DFT results

ZnCdSi2Bi4 (I-4) by r2SCAN → crystal density 6.915 g/cc, mean nearest-neighbour (NN) spacing 2.726 angstrom, lattice parameter a 6.422 angstrom, unit-cell edge length c 12.46 angstrom, average distance between Cd and its 4 nearest neighbours 2.868 angstrom, average distance between Zn and its 4 nearest neighbours 2.743 angstrom
KRb2F3 (C2/c) by PBEsol → crystal density 3.526 g/cc, mean nearest-neighbour (NN) spacing 2.716 angstrom, lattice parameter a 6.759 angstrom, b lattice parameter 11.70 angstrom, unit-cell edge length c 6.742 angstrom, β (conventional cell) 109.4 deg
Zn5CdS2O4 (P3m1) by LDA → crystal density 5.511 g/cc, mean nearest-neighbour (NN) spacing 2.021 angstrom, lattice parameter a 3.421 angstrom, unit-cell edge length c 16.86 angstrom, average distance between O and its 4 nearest neighbours 2.046 angstrom, average distance between S and its 4 nearest neighbours 2.232 angstrom
GaAl2TiO6 (R3) by PBEsol → crystal density 4.733 g/cc, mean nearest-neighbour (NN) spacing 1.903 angstrom, lattice parameter a 4.937 angstrom, unit-cell edge length c 13.34 angstrom, average distance between Al and its 6 nearest neighbours 1.934 angstrom, average distance between Ga and its 6 nearest neighbours 2.015 angstrom
B4SbP3 (P-43m) by PBEsol → crystal density 4.125 g/cc, mean nearest-neighbour (NN) spacing 2.016 angstrom, lattice parameter a 4.700 angstrom, average distance between P and its 4 nearest neighbours 1.994 angstrom, average distance between Sb and its 4 nearest neighbours 2.170 angstrom
Ru2CoSi6 (Immm) by PBEsol → crystal density 5.753 g/cc, mean nearest-neighbour (NN) spacing 2.301 angstrom, lattice parameter a 3.684 angstrom, b lattice parameter 6.120 angstrom, unit-cell edge length c 11.00 angstrom, average distance between Ru and its 8 nearest neighbours 2.472 angstrom
Al3ScY2N6 (C2/m) by PBE → crystal density 4.840 g/cc, mean nearest-neighbour (NN) spacing 2.148 angstrom, lattice parameter a 5.474 angstrom, b lattice parameter 9.561 angstrom, unit-cell edge length c 5.386 angstrom, β (conventional cell) 109.3 deg
Al2ScGaB2N6 (Cm) by PBE → crystal density 3.907 g/cc, mean nearest-neighbour (NN) spacing 1.735 angstrom, lattice parameter a 10.99 angstrom, b lattice parameter 3.035 angstrom, unit-cell edge length c 7.134 angstrom, β (conventional cell) 101.6 deg
Zn3Cd2MgO6 (R3) by PBEsol → crystal density 5.718 g/cc, mean nearest-neighbour (NN) spacing 1.996 angstrom, lattice parameter a 5.797 angstrom, unit-cell edge length c 16.20 angstrom, average distance between Mg and its 4 nearest neighbours 1.956 angstrom, average distance between Cd and its 4 nearest neighbours 2.163 angstrom
Al3In5AsPSb6 (Pm) by PBEsol → crystal density 5.108 g/cc, mean nearest-neighbour (NN) spacing 2.621 angstrom, lattice parameter a 8.852 angstrom, b lattice parameter 4.408 angstrom, unit-cell edge length c 12.43 angstrom, β (conventional cell) 90.05 deg
Mg3Hg2S2Te3 (Cm) by LDA → crystal density 5.398 g/cc, mean nearest-neighbour (NN) spacing 2.574 angstrom, lattice parameter a 22.69 angstrom, b lattice parameter 4.340 angstrom, unit-cell edge length c 5.961 angstrom, β (conventional cell) 105.1 deg
GeSeS (I212121) by PBEsol → crystal density 4.044 g/cc, mean nearest-neighbour (NN) spacing 2.282 angstrom, lattice parameter a 5.586 angstrom, b lattice parameter 5.796 angstrom, unit-cell edge length c 9.318 angstrom, average distance between Se and its 2 nearest neighbours 2.367 angstrom; vs measured: GeSeS (β): density 3.6 g/cm³ (after shock compression)